Calculations on Ca7Al3N2 in #65 with DFT-r2SCAN yield a volume of 23.8 Å³/atom. With r2SCAN+rVV10, we obtain for RbNaHgI4 in #11 a field gradient Vzz (Rb) of -2.02 ×10²¹ V/m², a field gradient's asymmetry (Rb) of 0.23, a quadrupole coupling size (Rb) of 6.51 MHz, a highest NQR line (Rb) of 3.29 MHz, a field gradient Vzz (Na) of -0.64 ×10²¹ V/m² and a field gradient's asymmetry (Na) of 0.24. Calculations on Sc2Ag2In in #127 with DFT-r2SCAN yield a colour CIELAB (L*) of 79, a colour CIELAB (a*) of -4, a colour CIELAB (b*) of 6 and a colour CIELAB (C*) of 8. Calculations on Pd4Au3Sn in #139 with DFT-r2SCAN yield a states at the Fermi level of 0.37 per eV per atom. With r2SCAN+rVV10, we obtain for C10H18Cl4CuN4 in P-1 a calculated least direct gap of 1.23 eV. Calculations on LaMg6Cu2 in #123 with DFT-r2SCAN yield a bulk modulus of 49 GPa. With DFT-r2SCAN, we obtain for Al4GeO8 in #12 a hole mass (at 9° from the normal to the ab plane) of 3.4 m_e, a hole mass (along b) of 4.7 m_e and a hole mass (at 9° from a) of 16 m_e. Calculations on MnFeRuSi in F-43m with DFT-r2SCAN yield a largest spin moment within a sphere of 3.07 μB. With DFT-HSE06, we obtain for Ba2ZnPaO6 in #225 a sizes of the largest moments within atomic spheres (O) of 0.15 μB. Calculations on Sc3ZrS4 in #13 with DFT-r2SCAN yield a daylight through a 10 nm film of 62 %, a width of hyperbolic range of 0.00 eV and a mean interband ε2 from 800 to 2500 nm of 29. With DFT-r2SCAN, we obtain for Zr3Ni2AuZn3 in #189 a mean Bader charge (Zr) of 1.58 e, a mean Bader charge (Ni) of -1.34 e, a mean Bader charge (Au) of -1.29 e and a mean Bader charge (Zn) of -0.25 e. Calculations on PuWC2 in #62 with DFT-r2SCAN yield a volume of 13.1 Å³/atom. Calculations on SrLaAuZn in #99 with DFT-r2SCAN yield a volume of 27.8 Å³/atom. Calculations on Na2AsTe2 in P212121 with r2SCAN+rVV10 yield a nearest neighbours (As–As) of 2.50 Å, a nearest neighbours (As–Te) of 2.59 Å, a nearest neighbours (Na–As) of 3.03 Å and a nearest neighbours (Na–Te) of 3.12 Å. With r2SCAN+rVV10, we obtain for Ca2ZnBi2 in Cmc21 an elastic constant (C44) of 14.4 GPa, an elastic constant (C55) of 30.4 GPa and an elastic constant (C66) of 37.3 GPa. With DFT-r2SCAN, we obtain for NiIr4In5 in #123 a plasma frequency of 5.26 eV, a rms Fermi velocity of 6.85 ×10⁵ m/s, a resistivity times mean free path of 13.6 ×10⁻¹⁶ Ω m², a lowest plasma frequency of 4.96 eV, a highest plasma frequency of 5.82 eV and a resistivity times mean free path along best axis of 11.4 ×10⁻¹⁶ Ω m². With DFT-r2SCAN, we obtain for Y2Co2Ni15 in #166 a formation energy of -0.16 eV/atom. With DFT-r2SCAN, we obtain for Sc4GaAl3 in R-3m a volume of 19.0 Å³/atom. Calculations on Ba4BiO6 in #167 with DFT-r2SCAN yield a bulk over shear modulus of 2.28, a longitudinal sound speed of 4.26 km/s, a transverse sound speed of 2.24 km/s, a mean sound speed of 2.50 km/s, a Debye temperature of 279 K and a minimum lattice thermal conductivity of 0.68 W/(m K). Calculations on Cs2NaMnO4 in #11 with r2SCAN+U yield an effective density of valence states at 300 K of 3.4e+20 per cm³, a distance to the next valence band of its spin of 0.00 eV and a distance to the valence top of the other spin of 1.20 eV. With DFT-r2SCAN, we obtain for K2(N3)Br in #127 a mean Bader charge (K) of 0.85 e, a mean Bader charge (N) of -0.29 e and a mean Bader charge (Br) of -0.84 e. Calculations on C10H12F6FeN4O6S2 in #2 with r2SCAN+rVV10 yield a gap slope with pressure of -14.8 meV/GPa, a calculated gap slope with log volume of 0.18 eV, a calculated least direct gap slope with log volume of 0.10 eV, a log moment slope with log volume of -0.01 and a hydrostatic bulk modulus of 12.0 GPa. With r2SCAN+rVV10, we obtain for NaGaI2 in #123 a nearest neighbours (Ga–I) of 3.23 Å and a nearest neighbours (Na–I) of 3.23 Å. Calculations on CsTl2LaI6 in #146 with r2SCAN+rVV10 yield an electrons per atom (filled shells, La 4f) of 0.2, a band centre from the valence band top (filled shells, La 4f) of -1.09 eV, an electrons per atom (filled shells, I 5p) of 5.4 and a band centre from the valence band top (filled shells, I 5p) of -1.47 eV.